Simulation summary

Bi4TeSe5 in Cm
functional: r²SCAN+rVV10
remark: doubtful: it includes the strain energy of another functional's geometry
heat of formation: -0.4 eV/atom

La5Ag4Al in P4/mmm
functional: r2SCAN
heat of formation: -0.3 eV/atom

RbK2OsO4 in I-4m2
functional: r²SCAN+rVV10
heat of formation: -1.5 eV/atom

HfZrTaS6 in P312
functional: rVV10
heat of formation: -1.5 eV/atom

SrScAgSSe2 in Cmcm
functional: LAK
remark: doubtful: it includes the strain energy of another functional's geometry
heat of formation: -1.6 eV/atom

Y6SiTe3S2 in C2/m
functional: rev-vdW-DF2
remark: doubtful: it includes the strain energy of another functional's geometry
heat of formation: -1.6 eV/atom

Hf2ZrTaFe8 in P3m1
functional: HSE06
heat of formation: -0.1 eV/atom

BaCa4Zn in P4/mmm
functional: r2SCAN
heat of formation: 0.0 eV/atom

Sr2HfTe4 in Pbam
functional: HSE06
heat of formation: -1.5 eV/atom

YSc2InN4 in C2/m
functional: SCAN
remark: doubtful: it includes the strain energy of another functional's geometry
heat of formation: -1.6 eV/atom

Mo4Mn5CrFe2 in C2/m
functional: PBEsol
heat of formation: -0.1 eV/atom

Ga4NPAs2 in I-42m
functional: PET-MAD-S 1.6 (machine-learned potential)
heat of formation: -0.4 eV/atom

Ni10Al2Se3S in Amm2
functional: rev-vdW-DF2
heat of formation: -0.4 eV/atom

Ag2FeSnSe2S2 in Pc
functional: PET-OMat-S (machine-learned potential)
remark: not the ground state
heat of formation: -0.2 eV/atom

K2HfH2F4 in Amm2
functional: HSE06
remark: doubtful: it includes the strain energy of another functional's geometry
heat of formation: -2.5 eV/atom

ScZr4Cu in P4/mmm
functional: PET-OMat-S (machine-learned potential)
heat of formation: 0.0 eV/atom